r²SCAN+rVV10 run on organosilicate glass (SiCOH) with CH2 as a quarter of its bridges (modelled as Si32C16O48H32), reaction Si-C + H2O → Si-OH + H-C of one molecule with one Si-C bond, at one 1.87 Å bond picked as typical, with the attacked Si bonded to 2 O and 2 C, and the leaving C to 2 H and 2 Si at angles of 108°, 108° and 120° to the bond, at the transition state (remark: the glass is a bond-switching model) finished: imaginary frequency (rest of the glass fixed) = 920 cm^-1, distance between the attacked Si and the leaving C = 2.23 Å, distance from the molecule-derived O to the attacked Si site = 1.96 Å, distance between the attacking molecule's oxygen and the transferring hydrogen = 1.28 Å, d(C_leaving–H_transferred) = 1.30 Å
r²SCAN+rVV10 run on amorphous SiO2 with one OH group per six Si atoms (Si36O75H6 model), reaction Si-O + H2 → Si-H + H-O of one molecule with one Si-O bond, at the top of the barrier, for one 1.64 Å bond picked for a low TS, first shell of attacked Si: 4 O, of leaving O: 2 Si, angle at that O: 120° (remark: the glass is a bond-switching model) finished: imaginary frequency (rest of the glass fixed) = 1080 cm^-1, distance between the attacked Si and the leaving O = 1.93 Å, distance of the molecule's attacking hydrogen atom from the attacked silicon atom = 1.65 Å, interatomic distance between the reacting molecule's attacking H and the migrating H = 0.99 Å, d(O_leaving–H_transferred) = 1.25 Å
r²SCAN+rVV10 run on a-SiCN:H (39 at.% H, Si36N22C28H54), reaction Si-N + CH3OH → Si-OCH3 + H-N of one molecule with one Si-N bond, at one 1.76 Å bond picked as typical, with the attacked Si bonded to 4 N, and the leaving N to 1 H and 2 Si at angles of 112° and 113° to the bond, at the transition state (remark: the glass is a bond-switching model; the highest of 2 saddles) finished: imaginary frequency (rest of the glass fixed) = 11 cm^-1, distance between the attacked Si and the leaving N = 2.55 Å, distance from the molecule-derived O to the attacked Si site = 1.71 Å, distance between the attacking molecule's oxygen and the transferring hydrogen = 2.42 Å, d(N_leaving–H_transferred) = 1.01 Å
r²SCAN+rVV10 run on hydrogenated amorphous silicon nitride (a-SiN:H, 20 at.% H, Si44N62H26 supercell), reaction Si-N + CH3OH → Si-OCH3 + H-N of one molecule with one Si-N bond, at one 1.74 Å bond picked as typical, with the attacked Si bonded to 1 H and 3 N, and the leaving N to 3 Si at angles of 111° and 126° to the bond, at the transition state (remark: the glass is a bond-switching model; the attacked bond doesn't fully break) finished: imaginary frequency (rest of the glass fixed) = 891 cm^-1, distance between the attacked Si and the leaving N = 1.82 Å, distance from the molecule-derived O to the attacked Si site = 2.23 Å, distance between the attacking molecule's oxygen and the transferring hydrogen = 1.27 Å, d(N_leaving–H_transferred) = 1.20 Å
r²SCAN+rVV10 run on organosilicate glass (SiCOH) with two methyl groups to three Si (modelled as Si27C18O45H54), reaction Si-O + H2 → Si-H + H-O of one molecule with one Si-O bond, at one 1.63 Å bond picked for a low transition state, with the attacked Si bonded to 3 O and 1 C, and the leaving O to 2 Si at an angle of 134° to the bond, at the transition state (remark: the glass is a bond-switching model) finished: imaginary frequency (rest of the glass fixed) = 830 cm^-1, distance between the attacked Si and the leaving O = 1.84 Å, distance of the molecule's attacking hydrogen atom from the attacked silicon atom = 1.70 Å, interatomic distance between the reacting molecule's attacking H and the migrating H = 1.23 Å, d(O_leaving–H_transferred) = 1.08 Å
r²SCAN+rVV10 run on Si40O40N18C10H14 model of amorphous SiOCN with 11 at.% hydrogen, reaction Si-O + HF → Si-F + H-O of one molecule with one Si-O bond, transition state for one representative 1.62 Å bond, attacked Si coordinated to 3 O and 1 N, leaving O coordinated to 2 Si at 120° to that bond (remark: the glass is a bond-switching model; the attacked bond doesn't fully break; a higher saddle may lie on the way) finished: imaginary frequency (rest of the glass fixed) = 265 cm^-1, distance between the attacked Si and the leaving O = 1.74 Å, distance from the molecule-derived F to the attacked Si site = 2.02 Å, distance between the attacking molecule's fluorine and the transferring hydrogen = 1.38 Å, d(O_leaving–H_transferred) = 1.06 Å
r²SCAN+rVV10 run on organosilica glass (SiCOH) with equimolar CH3 and Si (model composition Si22C22O33H66), reaction Si-CH3 + HCl → Si-Cl + CH4 of one molecule with one Si-CH3 bond, saddle-point configuration for scission of one 1.84 Å bond selected as typical, 3 O and 1 C on the attacked Si, 3 H and 1 Si on the outgoing C, whose other bonds start at 110°, 111° and 112° to it (remark: the glass is a bond-switching model) finished: imaginary frequency (rest of the glass fixed) = 159 cm^-1, distance between the attacked Si and the leaving C = 2.27 Å, distance from the molecule-derived Cl to the attacked Si site = 2.79 Å, distance between the attacking molecule's chlorine and the transferring hydrogen = 2.01 Å, d(C_leaving–H_transferred) = 1.18 Å
r²SCAN+rVV10 run on Si28B24N54C8H10 model of amorphous SiBCN with 8 at.% hydrogen, reaction B-C + H2O → B-OH + H-C of one molecule with one B-C bond, at one 1.6 Å bond picked as typical, with the attacked B bonded to 2 N and 1 C, and the leaving C to 4 B at angles of 108°, 118° and 119° to the bond, at the transition state (remark: the glass is a bond-switching model) finished: imaginary frequency (rest of the glass fixed) = 921 cm^-1, distance between the attacked B and the leaving C = 1.84 Å, distance from the molecule-derived O to the attacked B site = 1.56 Å, distance between the attacking molecule's oxygen and the transferring hydrogen = 1.31 Å, d(C_leaving–H_transferred) = 1.29 Å
r²SCAN+rVV10 run on vitreous SiO2, reaction Si-O + H2 → Si-H + H-O of one molecule with one Si-O bond, at the top of the barrier, for one 1.62 Å bond picked for a low TS, first shell of attacked Si: 4 O, of leaving O: 2 Si, angle at that O: 132° (remark: a learned potential made the glass) finished: imaginary frequency (rest of the glass fixed) = 1085 cm^-1, distance between the attacked Si and the leaving O = 1.88 Å, distance of the molecule's attacking hydrogen atom from the attacked silicon atom = 1.67 Å, interatomic distance between the reacting molecule's attacking H and the migrating H = 0.98 Å, d(O_leaving–H_transferred) = 1.27 Å
r²SCAN+rVV10 run on hydrogenated amorphous silicon-carbon alloy (a-SiC:H) with 42 at.% H (model composition Si40C44H60), reaction Si-C + HF → Si-F + H-C of one molecule with one Si-C bond, at one 1.95 Å bond picked as typical, with the attacked Si bonded to 1 H and 3 C, and the leaving C to 4 Si at angles of 108°, 109° and 110° to the bond, at the transition state (remark: the glass is a bond-switching model; the highest of 2 saddles; a higher saddle may lie on the way) finished: imaginary frequency (rest of the glass fixed) = 326 cm^-1, distance between the attacked Si and the leaving C = 1.96 Å, distance from the molecule-derived F to the attacked Si site = 2.70 Å, distance between the attacking molecule's fluorine and the transferring hydrogen = 1.21 Å, d(C_leaving–H_transferred) = 1.24 Å
r²SCAN+rVV10 run on vitreous HfSiO4, reaction Si-O + H2 → Si-H + H-O of one molecule with one Si-O bond, TS structure for a 1.62 Å scissile bond chosen as representative, where the attacked silicon has 4 O ligands and the leaving oxygen binds 2 Si at 133° to the bond (remark: a learned potential made the glass) finished: imaginary frequency (rest of the glass fixed) = 1021 cm^-1, distance between the attacked Si and the leaving O = 1.91 Å, distance of the molecule's attacking hydrogen atom from the attacked silicon atom = 1.65 Å, interatomic distance between the reacting molecule's attacking H and the migrating H = 1.06 Å, d(O_leaving–H_transferred) = 1.18 Å
r²SCAN+rVV10 run on amorphous H12Si108 (a-Si:H, 10 at.% H), reaction Si-H + HF → Si-F + H2 of one molecule with one Si-H bond, at one 1.5 Å bond picked as typical, with the attacked Si bonded to H at 1.50, Si at 2.35, Si at 2.36 and Si at 2.36 Å, and the leaving H to 1 Si, at the transition state (remark: a learned potential made the glass) finished: imaginary frequency (rest of the glass fixed) = 777 cm^-1, distance between the attacked Si and the leaving H = 1.73 Å, distance from the molecule-derived F to the attacked Si site = 2.14 Å, distance between the attacking molecule's fluorine and the transferring hydrogen = 1.29 Å, H···H separation (leaving atom to transferred atom) = 0.91 Å
r²SCAN+rVV10 run on amorphous ZrO2, reaction Zr-O + NH3 → Zr-NH2 + H-O of one molecule with one Zr-O bond, at one 2.05 Å bond picked as typical, with the attacked Zr bonded to 7 O, and the leaving O to 3 Zr at angles of 98° and 140° to the bond, at the transition state (remark: a learned potential made the glass; other bonds change too; the attacked bond doesn't fully break) finished: imaginary frequency (rest of the glass fixed) = 1233 cm^-1, distance between the attacked Zr and the leaving O = 2.15 Å, distance from the molecule-derived N to the attacked Zr site = 2.53 Å, distance between the attacking molecule's nitrogen and the transferring hydrogen = 1.33 Å, d(O_leaving–H_transferred) = 1.23 Å
r²SCAN+rVV10 run on FSG (SiOF) with 7 at.% F (modeled as Si36F8O68), reaction Si-O + NH3 → Si-NH2 + H-O of one molecule with one Si-O bond, TS structure for a 1.62 Å scissile bond chosen as representative, where the attacked silicon has 4 O ligands and the leaving oxygen binds 2 Si at 142° to the bond (remark: the glass is a bond-switching model) finished: imaginary frequency (rest of the glass fixed) = 116 cm^-1, distance between the attacked Si and the leaving O = 2.46 Å, distance from the molecule-derived N to the attacked Si site = 1.81 Å, distance between the attacking molecule's nitrogen and the transferring hydrogen = 1.11 Å, d(O_leaving–H_transferred) = 1.41 Å
r²SCAN+rVV10 run on borophosphosilicate glass (Si28B6P4O75, B:P:Si = 3:2:14), reaction Si-O + H2 → Si-H + H-O of one molecule with one Si-O bond, at one 1.62 Å bond picked for a low product, with the attacked Si bonded to 4 O, and the leaving O to 1 B and 1 Si at an angle of 121° to the bond, at the transition state (remark: the glass is a bond-switching model; other bonds change too) finished: imaginary frequency (rest of the glass fixed) = 1218 cm^-1, distance between the attacked Si and the leaving O = 1.80 Å, distance of the molecule's attacking hydrogen atom from the attacked silicon atom = 1.68 Å, interatomic distance between the reacting molecule's attacking H and the migrating H = 1.04 Å, d(O_leaving–H_transferred) = 1.23 Å
r²SCAN+rVV10 run on vitreous TiO2, reaction Ti-O + H2 → Ti-H + H-O of one molecule with one Ti-O bond, at one 1.82 Å bond picked for a low product, with the attacked Ti bonded to 5 O, and the leaving O to 2 Ti at an angle of 146° to the bond, at the transition state (remark: a learned potential made the glass; other bonds change too; reducing the cations instead may be far more favourable; the attacked bond doesn't fully break) finished: imaginary frequency (rest of the glass fixed) = 716 cm^-1, distance between the attacked Ti and the leaving O = 2.00 Å, distance of the molecule's attacking hydrogen atom from the attacked titanium atom = 1.90 Å, interatomic distance between the reacting molecule's attacking H and the migrating H = 0.97 Å, d(O_leaving–H_transferred) = 1.25 Å